MgCa2Se3 (Immm, no. 71) / B1WC / calculated largest energy gap near the Fermi level: 3.233 eV / calculated energy separation between the highest filled and lowest empty states: 3.233 eV
SnAgAsTe3 (P2_1/m, no. 11) / r2SCAN+rVV10 / formation energy per atom: -0.07 eV per atom